With DFT-r2SCAN, we obtain for a Ga atom (neighbours O at 1.79, 1.85, 1.85 and 2.00 Å; nearest metal Ga at 2.84 Å; 3.05 Å from the defect) at an O vacancy (charge +2; the missing O was bonded to 1 In and 2 Ga; nearest metals Ga at 2.0 Å, In at 2.4 Å, Ga at 3.0 Å, Ga at 3.1 Å and Ga at 3.2 Å) in amorphous In-Ga-Zn oxide (In:Ga:Zn = 1:2:1) (remark: not checked against measurements; a learned potential made the glass; without the cell's charged background, about 0.2 eV higher per unit of positive charge; with the core hole its sign may differ) an initial-state gallium 1s core-electron binding energy minus its mean value in the film without defects of 0.27 eV and a Ga 1s BE shift (initial state only, same atom, defective minus pristine) of 0.57 eV. With DFT-r2SCAN, we obtain for a Ga atom (neighbours O at 1.85, 1.86, 1.90 and 1.92 Å; nearest metal Ga at 2.87 Å; 1.82 Å from the defect) at an O vacancy (charge +2; the missing O was bonded to 2 Ga and 1 Zn; nearest metals Ga at 1.8 Å, Zn at 2.3 Å, Ga at 2.4 Å, Ga at 3.1 Å and Ga at 3.1 Å) in amorphous gallium-zinc oxide (2:1 Ga:Zn) (remark: not checked against measurements; a learned potential made the glass; without the cell's charged background, about 0.2 eV higher per unit of positive charge; with the core hole its sign may differ) an initial-state gallium 1s core-electron binding energy minus its mean value in the film without defects of 0.89 eV and a Ga 1s BE shift (initial state only, same atom, defective minus pristine) of 0.76 eV. With DFT-r2SCAN, we obtain for a Ga atom (bonded to 4 O; 2.62 Å from the defect) at an O vacancy holding two H (charge 0; as two H on metals; the missing O was bonded to 3 Ga; nearest metals Ga at 1.9 Å, Ga at 2.0 Å, Ga at 2.1 Å, Ga at 3.7 Å and Ga at 3.9 Å) in amorphous In-Ga oxide (In:Ga = 1:5) (remark: not checked against measurements; a learned potential made the glass; with the core hole its sign may differ) an initial-state gallium 1s core-electron binding energy minus its mean value in the film without defects of 0.67 eV and a Ga 1s BE shift (initial state only, same atom, defective minus pristine) of 0.00 eV. With DFT-r2SCAN, we obtain for a Ga atom (bonded to 5 O; to 4 O without the defect; 2.63 Å from the defect) at interstitial H (charge -1; as H on metal; nearest metals Ga at 1.7 Å, Ga at 1.8 Å, Ga at 2.6 Å, Ga at 2.9 Å and Ga at 3.2 Å) in amorphous Ga2O3 (remark: not checked against measurements; a learned potential made the glass; usually not the lowest form at this charge; without the cell's charged background, about 0.2 eV higher per unit of positive charge; with the core hole its sign may differ) an initial-state gallium 1s core-electron binding energy minus its mean value in the film without defects of -0.60 eV and a Ga 1s BE shift (initial state only, same atom, defective minus pristine) of -0.58 eV. Calculations on a Ga atom (bonded to 4 O; 3.09 Å from the defect) at interstitial H (charge +1; as a hydroxyl; nearest metals In at 2.5 Å, In at 2.7 Å, In at 2.7 Å, In at 2.8 Å and In at 2.9 Å) in amorphous In-Ga oxide (In:Ga = 2:1) with DFT-r2SCAN (remark: not checked against measurements; a learned potential made the glass; without the cell's charged background, about 0.2 eV higher per unit of positive charge; with the core hole its sign may differ) yield an initial-state gallium 1s core-electron binding energy minus its mean value in the film without defects of -0.09 eV and a Ga 1s BE shift (initial state only, same atom, defective minus pristine) of 0.10 eV. With DFT-r2SCAN, we obtain for a Ga atom (bonded to 4 O; 2.27 Å from the defect) at interstitial H (charge -1; as a hydroxyl; nearest metals Ga at 2.3 Å, Zn at 2.4 Å, In at 3.0 Å, Ga at 3.1 Å and In at 3.1 Å) in amorphous multicomponent oxide with In, Ga and Zn cations in a mole ratio of 1:1:2 (remark: not checked against measurements; a learned potential made the glass; it may ionize in a larger cell; metals trap two of the electrons, and in HSE06 such forms are almost never as stable as charge +1; without the cell's charged background, about 0.2 eV higher per unit of positive charge; with the core hole its sign may differ) an initial-state gallium 1s core-electron binding energy minus its mean value in the film without defects of 0.10 eV and a Ga 1s BE shift (initial state only, same atom, defective minus pristine) of 0.15 eV. Calculations on a Ga atom (bonded to 4 O; 3.84 Å from the defect) at an O vacancy holding two H (charge +2; as one H on metal and a hydroxyl; the missing O was bonded to 1 In, 1 Ga and 1 Zn; nearest metals Ga at 2.0 Å, In at 2.2 Å, Zn at 2.2 Å, Ga at 3.2 Å and Ga at 3.8 Å) in amorphous multicomponent oxide with In, Ga and Zn cations in a mole ratio of 1:4:1 with DFT-r2SCAN (remark: not checked against measurements; a learned potential made the glass; without the cell's charged background, about 0.2 eV higher per unit of positive charge; with the core hole its sign may differ) yield an initial-state gallium 1s core-electron binding energy minus its mean value in the film without defects of -0.17 eV and a Ga 1s BE shift (initial state only, same atom, defective minus pristine) of -0.14 eV. Calculations on a Ga atom (bonded to 4 O; 3.68 Å from the defect) at an O vacancy (charge 0; the missing O was bonded to 1 In and 2 Zn; nearest metals Zn at 1.7 Å, Zn at 1.8 Å, In at 1.8 Å, In at 3.2 Å and Ga at 3.5 Å) in amorphous multicomponent oxide with In, Ga and Zn cations in a mole ratio of 3:1:2 with DFT-r2SCAN (remark: not checked against measurements; a learned potential made the glass; with the core hole its sign may differ) yield an initial-state gallium 1s core-electron binding energy minus its mean value in the film without defects of 0.38 eV and a Ga 1s BE shift (initial state only, same atom, defective minus pristine) of -0.04 eV. Calculations on a Ga atom (neighbours O at 1.79, 1.83, 1.86 and 1.86 Å; nearest metal Ga at 3.11 Å) in amorphous Ga-Zn oxide (Ga:Zn = 1:1) (defect-free, quenched sample 6) with DFT-r2SCAN (remark: not checked against measurements; a learned potential made the glass) yield an initial-state gallium 1s core-electron binding energy minus its mean value in the film without defects of -0.22 eV. With DFT-r2SCAN, we obtain for a Ga atom (bonded to 4 O; to 5 O without the defect; 3.28 Å from the defect) at interstitial H (charge -1; as a hydroxyl; nearest metals Zn at 2.2 Å, Zn at 2.4 Å, Zn at 2.5 Å, In at 3.0 Å and In at 3.1 Å) in amorphous multicomponent oxide with In, Ga and Zn cations in a mole ratio of 3:2:1 (remark: not checked against measurements; a learned potential made the glass; the structure isn't a minimum in HSE06; it may ionize in a larger cell; metals trap two of the electrons, and in HSE06 such forms are almost never as stable as charge +1; without the cell's charged background, about 0.2 eV higher per unit of positive charge; with the core hole its sign may differ) an initial-state gallium 1s core-electron binding energy minus its mean value in the film without defects of 0.01 eV and a Ga 1s BE shift (initial state only, same atom, defective minus pristine) of -0.03 eV. With DFT-r2SCAN, we obtain for a Ga atom (bonded to 4 O; 3.66 Å from the defect) (the lower in shift of 2 such) at interstitial H (charge -1; as H on metal; nearest metals Ga at 1.6 Å, Ga at 2.4 Å, Zn at 3.0 Å, Zn at 3.2 Å and Zn at 3.3 Å) in amorphous gallium-zinc oxide (1:2 Ga:Zn) (remark: not checked against measurements; a learned potential made the glass; usually not the lowest form at this charge; includes a lasting rearrangement of the glass; without the cell's charged background, about 0.2 eV higher per unit of positive charge; with the core hole its sign may differ) an initial-state gallium 1s core-electron binding energy minus its mean value in the film without defects of 0.22 eV and a Ga 1s BE shift (initial state only, same atom, defective minus pristine) of 0.05 eV. With DFT-r2SCAN, we obtain for a Ga atom (bonded to 4 O; 2.61 Å from the defect) at an O vacancy (charge +2; the missing O was bonded to 3 In and 1 Ga; nearest metals In at 2.2 Å, In at 2.3 Å, In at 2.5 Å, Ga at 2.6 Å and Ga at 3.1 Å) in amorphous multicomponent oxide with In, Ga and Zn cations in a mole ratio of 2:1:3 (remark: not checked against measurements; a learned potential made the glass; without the cell's charged background, about 0.2 eV higher per unit of positive charge; with the core hole its sign may differ) an initial-state gallium 1s core-electron binding energy minus its mean value in the film without defects of 0.12 eV and a Ga 1s BE shift (initial state only, same atom, defective minus pristine) of -0.08 eV. With DFT-r2SCAN, we obtain for a Ga atom (bonded to 4 O; 3.34 Å from the defect) at an O vacancy (charge +2; the missing O was bonded to 1 In and 3 Zn; nearest metals Zn at 2.0 Å, Zn at 2.0 Å, In at 2.4 Å, Zn at 2.5 Å and Zn at 2.9 Å) in amorphous In-Ga-Zn oxide (In:Ga:Zn = 1:3:6) (remark: not checked against measurements; a learned potential made the glass; without the cell's charged background, about 0.2 eV higher per unit of positive charge; with the core hole its sign may differ) an initial-state gallium 1s core-electron binding energy minus its mean value in the film without defects of -0.31 eV and a Ga 1s BE shift (initial state only, same atom, defective minus pristine) of 0.04 eV. With DFT-r2SCAN, we obtain for a Ga atom (bonded to 4 O; 2.75 Å from the defect) at an O vacancy with one H 2.2 Å away (charge -1; as H on metal; the missing O was bonded to 1 In, 1 Ga and 2 Zn; the metals nearest to the vacant site are Ga at 1.7 Å, Zn at 1.8 Å, Zn at 2.3 Å, In at 2.4 Å and Zn at 2.9 Å) in amorphous InGaZnO4 quenched at 3 K/ps (remark: not checked against measurements; a learned potential made the glass; metals trap two of the electrons, and in HSE06 such forms are almost never as stable as charge +1; without the cell's charged background, about 0.2 eV higher per unit of positive charge; with the core hole its sign may differ) an initial-state gallium 1s core-electron binding energy minus its mean value in the film without defects of -0.46 eV and a Ga 1s BE shift (initial state only, same atom, defective minus pristine) of -0.13 eV. Calculations on a Ga atom (bonded to 4 O; 2.87 Å from the defect) at an O vacancy holding one H (charge -1; as H on metal; the missing O was bonded to 3 Ga; nearest metals Ga at 1.6 Å, Ga at 1.7 Å, Ga at 2.2 Å, Ga at 3.2 Å and Ga at 3.3 Å) in amorphous gallium-zinc oxide (5:1 Ga:Zn) with DFT-r2SCAN (remark: not checked against measurements; a learned potential made the glass; metals trap two of the electrons; without the cell's charged background, about 0.2 eV higher per unit of positive charge; with the core hole its sign may differ) yield an initial-state gallium 1s core-electron binding energy minus its mean value in the film without defects of 0.09 eV and a Ga 1s BE shift (initial state only, same atom, defective minus pristine) of 0.05 eV. With DFT-r2SCAN, we obtain for a Ga atom (bonded to 4 O; 3.70 Å from the defect) at interstitial H (charge +1; as a hydroxyl; nearest metals Zn at 2.6 Å, In at 2.7 Å, In at 3.0 Å, In at 3.0 Å and In at 3.0 Å) in amorphous multicomponent oxide with In, Ga and Zn cations in a mole ratio of 2:1:1 (remark: not checked against measurements; a learned potential made the glass; includes a lasting rearrangement of the glass; without the cell's charged background, about 0.2 eV higher per unit of positive charge; with the core hole its sign may differ) an initial-state gallium 1s core-electron binding energy minus its mean value in the film without defects of -0.11 eV and a Ga 1s BE shift (initial state only, same atom, defective minus pristine) of 0.04 eV. Calculations on a Ga atom (bonded to 4 O; 3.47 Å from the defect) at an O vacancy (charge 0; the missing O was bonded to 3 In; nearest metals In at 1.8 Å, In at 2.0 Å, In at 2.5 Å, Zn at 3.4 Å and Ga at 3.5 Å) in amorphous multicomponent oxide with In, Ga and Zn cations in a mole ratio of 2:3:1 with DFT-r2SCAN (remark: not checked against measurements; a learned potential made the glass; with the core hole its sign may differ) yield an initial-state gallium 1s core-electron binding energy minus its mean value in the film without defects of -0.04 eV and a Ga 1s BE shift (initial state only, same atom, defective minus pristine) of 0.07 eV. With DFT-r2SCAN, we obtain for a Ga atom (bonded to 4 O; 3.55 Å from the defect) at interstitial H (charge -1; as a hydroxyl; nearest metals Zn at 2.4 Å, Zn at 2.5 Å, In at 2.7 Å, In at 2.9 Å and In at 3.0 Å) in amorphous multicomponent oxide with In, Ga and Zn cations in a mole ratio of 2:1:2 (remark: not checked against measurements; a learned potential made the glass; it may ionize in a larger cell; metals trap two of the electrons, and in HSE06 such forms are almost never as stable as charge +1; includes a lasting rearrangement of the glass; without the cell's charged background, about 0.2 eV higher per unit of positive charge; with the core hole its sign may differ) an initial-state gallium 1s core-electron binding energy minus its mean value in the film without defects of 0.04 eV and a Ga 1s BE shift (initial state only, same atom, defective minus pristine) of -0.09 eV. With DFT-r2SCAN, we obtain for a Ga atom (bonded to 5 O; 3.84 Å from the defect) at an O vacancy (charge 0; the missing O was bonded to 3 Ga; nearest metals Ga at 1.6 Å, Ga at 2.0 Å, Ga at 2.1 Å, In at 3.3 Å and Ga at 3.4 Å) in amorphous In-Ga oxide (In:Ga = 1:2) (remark: not checked against measurements; a learned potential made the glass; includes a lasting rearrangement of the glass; with the core hole its sign may differ) an initial-state gallium 1s core-electron binding energy minus its mean value in the film without defects of -0.15 eV and a Ga 1s BE shift (initial state only, same atom, defective minus pristine) of 0.07 eV. Calculations on a Ga atom (neighbours O at 1.83, 1.84 and 1.86 Å; H at 1.54 Å; nearest metal In at 2.94 Å; 1.54 Å from the defect) at an O vacancy with one H 3.4 Å away (charge -1; as H on metal; the missing O was bonded to 2 In, 1 Ga and 1 Zn; the metals nearest to the vacant site are In at 1.9 Å, In at 1.9 Å, In at 2.5 Å, Zn at 2.5 Å and Ga at 3.3 Å) in amorphous In-Ga-Zn oxide (In:Ga:Zn = 3:1:1) with DFT-r2SCAN (remark: not checked against measurements; a learned potential made the glass; metals trap two of the electrons, and in HSE06 such forms are almost never as stable as charge +1; without the cell's charged background, about 0.2 eV higher per unit of positive charge; with the core hole its sign may differ) yield an initial-state gallium 1s core-electron binding energy minus its mean value in the film without defects of -0.39 eV and a Ga 1s BE shift (initial state only, same atom, defective minus pristine) of -0.13 eV. Calculations on a Ga atom (bonded to 5 O; to 4 O without the defect; 3.27 Å from the defect) at an O vacancy (charge +2; the missing O was bonded to 4 Zn; nearest metals Zn at 2.0 Å, Zn at 2.1 Å, Zn at 2.1 Å, Zn at 2.3 Å and Ga at 3.3 Å) in amorphous multicomponent oxide with In, Ga and Zn cations in a mole ratio of 5:1:6 with DFT-r2SCAN (remark: not checked against measurements; a learned potential made the glass; without the cell's charged background, about 0.2 eV higher per unit of positive charge; with the core hole its sign may differ) yield an initial-state gallium 1s core-electron binding energy minus its mean value in the film without defects of -0.18 eV and a Ga 1s BE shift (initial state only, same atom, defective minus pristine) of 0.00 eV. Calculations on a Ga atom (bonded to 4 O; 2.44 Å from the defect) at an O vacancy with one H 2.2 Å away (charge -1; as H on metal; the missing O was bonded to 2 In and 2 Ga; the metals nearest to the vacant site are In at 1.5 Å, Zn at 1.7 Å, In at 2.3 Å, Ga at 2.8 Å and Ga at 3.7 Å) in amorphous multicomponent oxide with In, Ga and Zn cations in a mole ratio of 4:2:3 with DFT-r2SCAN (remark: not checked against measurements; a learned potential made the glass; metals trap two of the electrons, and in HSE06 such forms are almost never as stable as charge +1; without the cell's charged background, about 0.2 eV higher per unit of positive charge; with the core hole its sign may differ) yield an initial-state gallium 1s core-electron binding energy minus its mean value in the film without defects of 0.14 eV and a Ga 1s BE shift (initial state only, same atom, defective minus pristine) of 0.01 eV.